Calculated properties

Task: estimate the detailed balance with unit sticking on optB88-vdW//rev-vdW-DF2 result for RuCl3 adsorbed on Ru/Si-terminated CsCl-type RuSi(110) (remark: the same calculation in rev-vdW-DF2 missed its lab check on binding energies).
Answer: desorption rate constant at 200 °C, log10(k/s⁻¹) -25.4, desorption rate constant at 300 °C, log10(k/s⁻¹) -17.7 and desorption rate constant at 400 °C, log10(k/s⁻¹) -12.2

Task: estimate the detailed balance with unit sticking on rev-vdW-DF2 result for AlCl₃(ads) on Rh(111) (remark: this method missed its lab check on binding energies; some starts fell apart, so it may be short-lived).
Answer: desorption rate constant at 200 °C, log10(k/s⁻¹) -5.6, desorption rate constant at 300 °C, log10(k/s⁻¹) -1.8 and desorption rate constant at 400 °C, log10(k/s⁻¹) 0.8

Q: What does detailed balance with unit sticking on r2SCAN+rVV10//rev-vdW-DF2 give for CuO adsorbed on Cu(111) (remark: the same calculation in rev-vdW-DF2 missed its lab check on binding energies)?
A: The desorption rate constant at 200 °C, log10(k/s⁻¹) is -31.1, the desorption rate constant at 300 °C, log10(k/s⁻¹) is -22.8 and the desorption rate constant at 400 °C, log10(k/s⁻¹) is -17.0.

Task: estimate the detailed balance with unit sticking on optB88-vdW//rev-vdW-DF2 result for C₂H₄ on Si-terminated Mo₅Si₃(110) (remark: the same calculation in rev-vdW-DF2 missed its lab check on binding energies).
Answer: desorption rate constant at 200 °C, log10(k/s⁻¹) 2.3, desorption rate constant at 300 °C, log10(k/s⁻¹) 4.8 and desorption rate constant at 400 °C, log10(k/s⁻¹) 6.5

Task: estimate the detailed balance with unit sticking on rev-vdW-DF2 result for cyclo[CH₂CH₂CH₂CH₂CH₂](ads) on Mo₃Si(110), Si-terminated (remark: this method missed its lab check on binding energies).
Answer: desorption rate constant at 200 °C, log10(k/s⁻¹) 11.2, desorption rate constant at 300 °C, log10(k/s⁻¹) 12.0 and desorption rate constant at 400 °C, log10(k/s⁻¹) 12.5

Q: What does detailed balance with unit sticking on r2SCAN+rVV10//rev-vdW-DF2 give for AlHBr2 adsorbed on Al-terminated γ-TiAl(110) (remark: the same calculation in rev-vdW-DF2 missed its lab check on binding energies; the slab's lower magnetic state isn't used)?
A: The desorption rate constant at 200 °C, log10(k/s⁻¹) is -6.6, the desorption rate constant at 300 °C, log10(k/s⁻¹) is -2.5 and the desorption rate constant at 400 °C, log10(k/s⁻¹) is 0.3.

Q: What does detailed balance with unit sticking on r2SCAN+rVV10//rev-vdW-DF2 give for NHNH(ads) on Ru(0001) (remark: the same calculation in rev-vdW-DF2 missed its lab check on binding energies)?
A: The desorption rate constant at 200 °C, log10(k/s⁻¹) is -12.4, the desorption rate constant at 300 °C, log10(k/s⁻¹) is -7.2 and the desorption rate constant at 400 °C, log10(k/s⁻¹) is -3.6.

Task: estimate the detailed balance with unit sticking on r2SCAN+rVV10//rev-vdW-DF2 result for adsorbed Al(C₂H₅)₂Br on Al/Sc-terminated Al₃Sc(111) (remark: the same calculation in rev-vdW-DF2 missed its lab check on binding energies; some starts fell apart, so it may be short-lived).
Answer: desorption rate constant at 200 °C, log10(k/s⁻¹) -1.1, desorption rate constant at 300 °C, log10(k/s⁻¹) 2.1 and desorption rate constant at 400 °C, log10(k/s⁻¹) 4.3

Q: What does detailed balance with unit sticking on rev-vdW-DF2 give for adsorbed Al(C₂H₅)₂F on Al/Ir-terminated IrAl(110) (remark: this method missed its lab check on binding energies)?
A: The desorption rate constant at 200 °C, log10(k/s⁻¹) is -3.8, the desorption rate constant at 300 °C, log10(k/s⁻¹) is 0.2 and the desorption rate constant at 400 °C, log10(k/s⁻¹) is 3.0.

Task: estimate the detailed balance with unit sticking on rev-vdW-DF2 result for TaF₄ on Al-terminated Al₃Ta(110) (remark: this method missed its lab check on binding energies).
Answer: desorption rate constant at 200 °C, log10(k/s⁻¹) -14.2, desorption rate constant at 300 °C, log10(k/s⁻¹) -8.6 and desorption rate constant at 400 °C, log10(k/s⁻¹) -4.7

Task: estimate the detailed balance with unit sticking on optB88-vdW//rev-vdW-DF2 result for CH₃CCH on the Si-terminated C49-TiSi₂(021) surface (a < c < b) (remark: the same calculation in rev-vdW-DF2 missed its lab check on binding energies).
Answer: desorption rate constant at 200 °C, log10(k/s⁻¹) -4.5, desorption rate constant at 300 °C, log10(k/s⁻¹) -0.6 and desorption rate constant at 400 °C, log10(k/s⁻¹) 2.1

Q: What does detailed balance with unit sticking on optB88-vdW//rev-vdW-DF2 give for CH₂NH on Al-terminated Al₃Ti(110) (remark: the same calculation in rev-vdW-DF2 missed its lab check on binding energies)?
A: The desorption rate constant at 200 °C, log10(k/s⁻¹) is 1.0, the desorption rate constant at 300 °C, log10(k/s⁻¹) is 3.9 and the desorption rate constant at 400 °C, log10(k/s⁻¹) is 5.9.

Q: What does detailed balance with unit sticking on r2SCAN+rVV10//rev-vdW-DF2 give for adsorbed SiH₃F on silicon-terminated MoSi₂(10-11) (hexagonal polymorph) (remark: the same calculation in rev-vdW-DF2 missed its lab check on binding energies)?
A: The desorption rate constant at 200 °C, log10(k/s⁻¹) is 12.4, the desorption rate constant at 300 °C, log10(k/s⁻¹) is 12.7 and the desorption rate constant at 400 °C, log10(k/s⁻¹) is 12.8.

Task: estimate the detailed balance with unit sticking on optB88-vdW//rev-vdW-DF2 result for cyclo[CH2CH2CH2CH2CH2CH2] adsorbed on Ir(211) (remark: the same calculation in rev-vdW-DF2 missed its lab check on binding energies).
Answer: desorption rate constant at 200 °C, log10(k/s⁻¹) 5.6, desorption rate constant at 300 °C, log10(k/s⁻¹) 7.3 and desorption rate constant at 400 °C, log10(k/s⁻¹) 8.4

Q: What does detailed balance with unit sticking on RPBE//rev-vdW-DF2 give for SiH2F2 adsorbed on Mo(321) (remark: the same calculation in rev-vdW-DF2 missed its lab check on binding energies; some starts fell apart, so it may be short-lived)?
A: The desorption rate constant at 200 °C, log10(k/s⁻¹) is 2.0, the desorption rate constant at 300 °C, log10(k/s⁻¹) is 4.5 and the desorption rate constant at 400 °C, log10(k/s⁻¹) is 6.2.

Task: estimate the detailed balance with unit sticking on r2SCAN+rVV10//rev-vdW-DF2 result for Cl atom adsorbed on the Co/Si-terminated (100) surface of CoSi (remark: the same calculation in rev-vdW-DF2 missed its lab check on binding energies; the slab's lower magnetic state isn't used).
Answer: desorption rate constant at 200 °C, log10(k/s⁻¹) -23.1, desorption rate constant at 300 °C, log10(k/s⁻¹) -16.6 and desorption rate constant at 400 °C, log10(k/s⁻¹) -12.0

Q: What does detailed balance with unit sticking on r2SCAN+rVV10//rev-vdW-DF2 give for adsorbed Co(CH₂CHCH₂)(CO)₃ on Al/Co-terminated CoAl(110) (remark: the same calculation in rev-vdW-DF2 missed its lab check on binding energies; the slab's lower magnetic state isn't used)?
A: The desorption rate constant at 200 °C, log10(k/s⁻¹) is 9.1, the desorption rate constant at 300 °C, log10(k/s⁻¹) is 10.7 and the desorption rate constant at 400 °C, log10(k/s⁻¹) is 11.7.

Task: estimate the detailed balance with unit sticking on rev-vdW-DF2 result for SiI₄ on Si-terminated NbSi₂(10-12) (remark: this method missed its lab check on binding energies; some starts fell apart, so it may be short-lived).
Answer: desorption rate constant at 200 °C, log10(k/s⁻¹) 7.5, desorption rate constant at 300 °C, log10(k/s⁻¹) 9.0 and desorption rate constant at 400 °C, log10(k/s⁻¹) 10.1

Task: estimate the detailed balance with unit sticking on optB88-vdW//rev-vdW-DF2 result for RhCl(PF₃)₂ adsorbed on RhSi(011) (MnP type, b < a < c setting) with Si termination (remark: the same calculation in rev-vdW-DF2 missed its lab check on binding energies).
Answer: desorption rate constant at 200 °C, log10(k/s⁻¹) -22.7, desorption rate constant at 300 °C, log10(k/s⁻¹) -15.6 and desorption rate constant at 400 °C, log10(k/s⁻¹) -10.7

Task: estimate the detailed balance with unit sticking on r2SCAN+rVV10//rev-vdW-DF2 result for adsorbed Al(C₂H₅)₂F on Al/Ni-terminated NiAl(110) (remark: the same calculation in rev-vdW-DF2 missed its lab check on binding energies).
Answer: desorption rate constant at 200 °C, log10(k/s⁻¹) 0.7, desorption rate constant at 300 °C, log10(k/s⁻¹) 3.7 and desorption rate constant at 400 °C, log10(k/s⁻¹) 5.8

Q: What does detailed balance with unit sticking on r2SCAN+rVV10//rev-vdW-DF2 give for aluminum with 3 N(CH₃)₂ ligands on the Al/Rh-terminated RhAl(110) surface (remark: the same calculation in rev-vdW-DF2 missed its lab check on binding energies)?
A: The desorption rate constant at 200 °C, log10(k/s⁻¹) is -11.3, the desorption rate constant at 300 °C, log10(k/s⁻¹) is -6.0 and the desorption rate constant at 400 °C, log10(k/s⁻¹) is -2.3.

Task: estimate the detailed balance with unit sticking on rev-vdW-DF2 result for SiHF₃ on Si-terminated NiSi₂(111) (remark: this method missed its lab check on binding energies).
Answer: desorption rate constant at 200 °C, log10(k/s⁻¹) 13.5, desorption rate constant at 300 °C, log10(k/s⁻¹) 13.7 and desorption rate constant at 400 °C, log10(k/s⁻¹) 13.8

Q: What does detailed balance with unit sticking on optB88-vdW//rev-vdW-DF2 give for CH4 adsorbed on Hf/N-terminated HfN(100) (remark: the same calculation in rev-vdW-DF2 missed its lab check on binding energies; the program warned about an electronic state)?
A: The desorption rate constant at 200 °C, log10(k/s⁻¹) is 11.5, the desorption rate constant at 300 °C, log10(k/s⁻¹) is 11.8 and the desorption rate constant at 400 °C, log10(k/s⁻¹) is 11.9.

Task: estimate the detailed balance with unit sticking on rev-vdW-DF2 result for Zn(N(CH3)2)(C2H5) adsorbed on W(110) (remark: this method missed its lab check on binding energies; some starts fell apart, so it may be short-lived).
Answer: desorption rate constant at 200 °C, log10(k/s⁻¹) -10.8, desorption rate constant at 300 °C, log10(k/s⁻¹) -5.8 and desorption rate constant at 400 °C, log10(k/s⁻¹) -2.3

Task: estimate the detailed balance with unit sticking on rev-vdW-DF2 result for Si-terminated TaSi₂(10-12) with an adsorbed Cl atom (remark: this method missed its lab check on binding energies).
Answer: desorption rate constant at 200 °C, log10(k/s⁻¹) -23.7, desorption rate constant at 300 °C, log10(k/s⁻¹) -17.0 and desorption rate constant at 400 °C, log10(k/s⁻¹) -12.3

Task: estimate the detailed balance with unit sticking on optB88-vdW//rev-vdW-DF2 result for adsorbed Ni(PF₃)₄ on Ni/Si-terminated NiSi(111) (remark: the same calculation in rev-vdW-DF2 missed its lab check on binding energies).
Answer: desorption rate constant at 200 °C, log10(k/s⁻¹) 10.4, desorption rate constant at 300 °C, log10(k/s⁻¹) 11.6 and desorption rate constant at 400 °C, log10(k/s⁻¹) 12.4

Task: estimate the detailed balance with unit sticking on optB88-vdW//rev-vdW-DF2 result for (CH₃)₃CNH₂(ads) on Co(0001) (remark: the same calculation in rev-vdW-DF2 missed its lab check on binding energies).
Answer: desorption rate constant at 200 °C, log10(k/s⁻¹) 5.0, desorption rate constant at 300 °C, log10(k/s⁻¹) 7.1 and desorption rate constant at 400 °C, log10(k/s⁻¹) 8.5

Task: estimate the detailed balance with unit sticking on rev-vdW-DF2 result for cyclo[CH(CH3)CH2CH2CH2CH2] adsorbed on Sc/Si-terminated ScSi(010) (axes c < a < b) (remark: this method missed its lab check on binding energies).
Answer: desorption rate constant at 200 °C, log10(k/s⁻¹) 10.8, desorption rate constant at 300 °C, log10(k/s⁻¹) 11.8 and desorption rate constant at 400 °C, log10(k/s⁻¹) 12.6

Q: What does detailed balance with unit sticking on optB88-vdW//rev-vdW-DF2 give for CH₃CH₂CH₂CH₃ on Si-terminated TiSi(210) (b < c < a setting) (remark: the same calculation in rev-vdW-DF2 missed its lab check on binding energies)?
A: The desorption rate constant at 200 °C, log10(k/s⁻¹) is 10.4, the desorption rate constant at 300 °C, log10(k/s⁻¹) is 11.3 and the desorption rate constant at 400 °C, log10(k/s⁻¹) is 11.9.

Task: estimate the detailed balance with unit sticking on r2SCAN+rVV10//rev-vdW-DF2 result for Al(CH3CH(CH2)CH3)2(acac) adsorbed on Al-terminated RuAl(100) (acac: acetylacetonate) (remark: the same calculation in rev-vdW-DF2 missed its lab check on binding energies).
Answer: desorption rate constant at 200 °C, log10(k/s⁻¹) -9.8, desorption rate constant at 300 °C, log10(k/s⁻¹) -4.4 and desorption rate constant at 400 °C, log10(k/s⁻¹) -0.7

Task: estimate the detailed balance with unit sticking on r2SCAN+rVV10//rev-vdW-DF2 result for MoO₂Cl₂ adsorbed on the Mo/N-terminated (001) surface of β-Mo₂N (remark: the same calculation in rev-vdW-DF2 missed its lab check on binding energies).
Answer: desorption rate constant at 200 °C, log10(k/s⁻¹) -44.6, desorption rate constant at 300 °C, log10(k/s⁻¹) -33.5 and desorption rate constant at 400 °C, log10(k/s⁻¹) -25.8

Task: estimate the detailed balance with unit sticking on rev-vdW-DF2 result for cyclo[C(CH2CH3)CH2CH2CH2CH] adsorbed on Ni(111) (remark: this method missed its lab check on binding energies).
Answer: desorption rate constant at 200 °C, log10(k/s⁻¹) 6.4, desorption rate constant at 300 °C, log10(k/s⁻¹) 8.4 and desorption rate constant at 400 °C, log10(k/s⁻¹) 9.8